Relaxed structures from a DFT study of the gas-phase abstraction Cu(Me-amd) + CH3 → Cu(CH3NC(CH3)NCH2) + CH4; Me-amd: N,N'-dimethylacetamidinate

They can include metastable forms and fragments. Learned potentials proposed many of the starting structures.

A free molecule (4 C, 1 Cu, 8 H and 2 N atoms, doublet), relaxed in ωB97X-D3(BJ):
15
pbc="F F F"
Cu -1.456 1.302 1.411
C -2.31 -0.472 0.769
H -3.065 -1.017 1.348
H -2.726 0.126 -0.068
N -1.14 -1.137 0.542
C -0.073 -0.476 0.073
C 0.99 -1.299 -0.609
H 1.972 -1.158 -0.13
H 1.093 -0.995 -1.663
H 0.715 -2.36 -0.569
N 0.069 0.828 0.264
C 1.243 1.514 -0.242
H 1.398 1.351 -1.323
H 2.165 1.199 0.28
H 1.127 2.595 -0.081

The reactants' complex (5 C, 1 Cu, 12 H and 2 N atoms, doublet), relaxed in ωB97X-D3(BJ):
20
pbc="F F F"
Cu 1.472 -0.241 0.801
C -1.535 -1.523 0.682
H -1.207 -2.234 1.455
H -1.846 -2.117 -0.198
H -2.428 -1.002 1.076
N -0.449 -0.624 0.394
C -0.475 0.372 -0.473
C -1.669 0.758 -1.305
H -1.96 1.797 -1.083
H -2.529 0.103 -1.119
H -1.412 0.713 -2.375
N 0.69 1.01 -0.535
C 0.913 2.124 -1.424
H 1.937 2.499 -1.288
H 0.805 1.849 -2.492
H 0.227 2.97 -1.23
C 2.249 -1.437 2.087
H 3.307 -1.167 2.259
H 1.707 -1.375 3.045
H 2.203 -2.476 1.723
